Calculated properties

## tetragonal NaCd$_2$InS$_4$ (space group I$\bar{4}$2m, No. 121), (102) surface
r2SCAN results
ionization energy: 5.83 eV

## monoclinic Mg$_3$N$_2$ (magnesium nitride) (space group C2/m, No. 12), (001) surface
r2SCAN results
ionization energy: 3.54 eV